DFT results

full-Heusler Co$_2$MnGe(111)/rhombohedral RbErS$_2$(0001) Schottky contact; r2SCAN+rVV10 with HSE06 band edges (remark: this method failed a lab check: a barrier's change between two metals on one substrate; 4f levels left out); electron barrier: 2.89 eV; hole barrier: 0.28 eV
NiSi(101) film on Si(111) substrate, Pd on the Ni site at the interface, 1.95×10¹⁴ per cm²; r2SCAN meta-GGA (remark: a nearly equal site gives another shift; an idealized interface; this method failed its lab check); energy relative to the main interface site (as an interstitial, in the interior of Si): 1.73 eV; energy relative to the main interface site (as an interstitial, in the interface): -0.03 eV; energy relative to the main interface site (in place of Ni, in the second atomic layer of NiSi): 0.00 eV; energy relative to the main interface site (in place of Ni, in the interior of NiSi): 0.17 eV
hexagonal MoSe$_2$(0001)/cubic HgF$_2$(111) interface; r2SCAN+rVV10 with HSE06 band edges; valence offset (film less substrate): 2.01 eV; conduction offset (film less substrate): 0.93 eV
tetragonal LaOF(001)/GdFeO3-type SrRuO$_3$(010) junction; r2SCAN+rVV10 (remark: this method missed its lab check); electronic permittivity of the film along the normal: 3.15